| Formula | Symmetry | Method | Remark | Energy of mixing from Ga2PSb and Al2PSb in the Pmn21 structure [meV/atom] |
|---|---|---|---|---|
| Al3GaP2Sb2 | Pm | HSE06 | doubtful: it includes the strain energy of another functional's geometry | 15.15 |